## tetragonal LaMg2Ge2 (P4/mmm)
r2SCAN results
remark: metallic, and in good metals electrons carry most of the heat
ratio of bulk to shear moduli (K/G): 1.35
speed of longitudinal sound waves: 5.14 km s⁻¹
S-wave velocity V_S: 3.14 km s⁻¹
mean sound speed: 3.47 km s⁻¹
characteristic Debye temperature Θ: 366 K
minimum lattice thermal conductivity: 0.80 W/m-K

## tetragonal CrPdAu6 (P4/mmm)
r2SCAN results
remark: metallic, and in good metals electrons carry most of the heat
ratio of bulk to shear moduli (K/G): 5.66
speed of longitudinal sound waves: 3.34 km s⁻¹
S-wave velocity V_S: 1.26 km s⁻¹
mean sound speed: 1.43 km s⁻¹
characteristic Debye temperature Θ: 166 K
minimum lattice thermal conductivity: 0.49 W/m-K

## tetragonal Zr4FeAg (P4/mcc)
r2SCAN results
remark: metallic, and in good metals electrons carry most of the heat
ratio of bulk to shear moduli (K/G): 4.50
speed of longitudinal sound waves: 4.24 km s⁻¹
S-wave velocity V_S: 1.75 km s⁻¹
mean sound speed: 1.98 km s⁻¹
characteristic Debye temperature Θ: 217 K
minimum lattice thermal conductivity: 0.58 W/m-K

## triclinic Cr(SO4)F (P-1)
r²SCAN+U results
ratio of bulk to shear moduli (K/G): 1.58
speed of longitudinal sound waves: 5.76 km s⁻¹
S-wave velocity V_S: 3.38 km s⁻¹
mean sound speed: 3.74 km s⁻¹
characteristic Debye temperature Θ: 491 K
minimum lattice thermal conductivity: 1.4 W/m-K

## orthorhombic Tb2Mg3Ni2 (Cmmm)
r2SCAN results
remark: metallic, and in good metals electrons carry most of the heat
ratio of bulk to shear moduli (K/G): 2.24
speed of longitudinal sound waves: 3.95 km s⁻¹
S-wave velocity V_S: 2.09 km s⁻¹
mean sound speed: 2.33 km s⁻¹
characteristic Debye temperature Θ: 250 K
minimum lattice thermal conductivity: 0.59 W/m-K

## tetragonal Rb2HgF4 (I4/mmm)
r2SCAN results
ratio of bulk to shear moduli (K/G): 3.23
speed of longitudinal sound waves: 3.24 km s⁻¹
S-wave velocity V_S: 1.51 km s⁻¹
mean sound speed: 1.71 km s⁻¹
characteristic Debye temperature Θ: 185 K
minimum lattice thermal conductivity: 0.46 W/m-K

## cubic ScPdCuZn (F-43m)
r2SCAN results
remark: metallic, and in good metals electrons carry most of the heat
ratio of bulk to shear moduli (K/G): 3.80
speed of longitudinal sound waves: 4.65 km s⁻¹
S-wave velocity V_S: 2.05 km s⁻¹
mean sound speed: 2.32 km s⁻¹
characteristic Debye temperature Θ: 279 K
minimum lattice thermal conductivity: 0.79 W/m-K

## Cu2CdGeTe2S2 (Fmm2)
r2SCAN results
ratio of bulk to shear moduli (K/G): 2.49
speed of longitudinal sound waves: 4.12 km s⁻¹
S-wave velocity V_S: 2.11 km s⁻¹
mean sound speed: 2.36 km s⁻¹
characteristic Debye temperature Θ: 244 K
minimum lattice thermal conductivity: 0.56 W/m-K

## BiInSnO6 (P42nm)
r2SCAN results
ratio of bulk to shear moduli (K/G): 2.29
speed of longitudinal sound waves: 5.99 km s⁻¹
S-wave velocity V_S: 3.14 km s⁻¹
mean sound speed: 3.52 km s⁻¹
characteristic Debye temperature Θ: 446 K
minimum lattice thermal conductivity: 1.2 W/m-K

## trigonal Mn2IrTe6 (P-31m)
r²SCAN+rVV10 results
remark: metallic, and in good metals electrons carry most of the heat
ratio of bulk to shear moduli (K/G): 2.29
speed of longitudinal sound waves: 2.93 km s⁻¹
S-wave velocity V_S: 1.54 km s⁻¹
mean sound speed: 1.72 km s⁻¹
characteristic Debye temperature Θ: 173 K
minimum lattice thermal conductivity: 0.38 W/m-K

## hexagonal MgRuAs (P-62m)
r2SCAN results
remark: metallic, and in good metals electrons carry most of the heat
ratio of bulk to shear moduli (K/G): 2.34
speed of longitudinal sound waves: 5.62 km s⁻¹
S-wave velocity V_S: 2.94 km s⁻¹
mean sound speed: 3.28 km s⁻¹
characteristic Debye temperature Θ: 391 K
minimum lattice thermal conductivity: 1.0 W/m-K

## orthorhombic C12H8INO2 (Fdd2)
r²SCAN+rVV10 results
ratio of bulk to shear moduli (K/G): 3.07
speed of longitudinal sound waves: 3.28 km s⁻¹
S-wave velocity V_S: 1.56 km s⁻¹
mean sound speed: 1.76 km s⁻¹
characteristic Debye temperature Θ: 236 K
minimum lattice thermal conductivity: 0.73 W/m-K